{"compound": "SiGe5 (1 0 0) surface", "space_group": "I-4m2", "system": "8.0 Å film, hydrogen-capped", "method": "GGA-PBEsol", "ionization energy [eV]": 4.5}